At the PBEsol0 level, Mg₂SnSiO₆ (R3) (at the lattice parameters of Mg₂GeSiO₆) shows a calculated band gap of 6.37 eV.
According to DFT-LDA, ZrGeTe (P4/nmm) (ε = +2.4% along [001], all other strain components zero) (remark: without LO-TO splitting) has a highest zone-center phonon frequency of 232 cm-1.
According to DFT-LDA, PdAuSn₈ (C222) (+1.5% isotropic strain within the (001) plane) has a density of states within about 0.2 eV of the Fermi level of 0.456 states/eV per atom.
According to DFT (PBEsol), an atomically thin sheet of Li₃InGa₂S₆ has a mean in-plane Young's modulus of the sheet of 36.92 N/m.